Simulation summary

| formula | space group | theory | remark | E_form [eV/atom] |
|---|---|---|---|---|
| RbScMnCl6 | P312 | r2SCAN | - | -2.17 |
| triclinic WSr₂CO₆ | P1̄ | vdW-DF-cx | doubtful: it includes the strain energy of another functional's geometry | -1.82 |
| orthorhombic Ir₂Mn | Cmmm | PBEsol | - | -0.14 |
| hexagonal Rh₃MgB | P6₃/mmc | optB86b-vdW | - | -0.36 |